We ran LDA on tetragonal CuO₄Sn₃ [I4mm] and found that its formation energy is -1.27 eV per atom. We ran PBE on triclinic AsB₂Cs₂O₁₆P₃Zn₂ [P1] (remark: doubtful: it includes the strain energy of another functional's geometry) and found that its formation energy is -2.01 eV per atom. When TaTi2C3 [Immm] is calculated with PBEsol (remark: doubtful: it includes the strain energy of another functional's geometry), the formation energy is -0.88 eV per atom. We ran PBEsol on tetragonal CuO [P4₂/mmc] and found that its formation energy is -0.62 eV per atom. As measured, CuO (monoclinic, C2/c) has a formation enthalpy of -157.3 kJ/mol.